First-principles data

Zn₅AlV₂ in C222, no. 21 by PBEsol (remark: doubtful: the cell and its end members may not have kept one structure) -> enthalpy of mixing ΔH_mix from the I4/mmm end members VAl₃ and VZn₃ 23.50 meV per atom
Zn₃Al₃V₂ in C222, no. 21 by WC (remark: doubtful: it includes the strain energy of another functional's geometry) -> enthalpy of mixing ΔH_mix from the I4/mmm end members VAl₃ and VZn₃ -1.943 meV per atom